formula & space group & case & theory & m$_e$* [m0] \\
\hline
InGaAlAs3 & Cm & +1% uniaxial strain along [001] & PBEsol+D3 & 0.05 \\